At the r2SCAN+rVV10 level, AgGaTe2(110) (I-42d) on CdSe(110) (F-43m) shows a work of separation of 0.80 J/m², a shortest distance across of 2.45 Å and an interface dipole of -0.13 eV.
At the r2SCAN+rVV10 level, Ni3P(110) (I-4) on BaHI(001) (P4/nmm) (remark: this method failed a lab check: work of separation) shows a work of separation of 0.43 J/m².
At the r2SCAN+rVV10 level, Ni(001) on a β-silicon nitride-structured Si3N4(10−10) substrate (remark: this method failed its lab check) shows a work of separation of 2.97 J/m², a work of adhesion (at most twice the metal's surface energy) of 2.97 J/m² and a contact angle of 89 degrees.
At the r2SCAN+rVV10 level, Ba2PbO4(110) (I4/mmm) on YPO4(100) (I41/amd) shows a work of separation of 1.31 J/m², a shortest distance across of 2.11 Å and an interface dipole of -0.58 eV.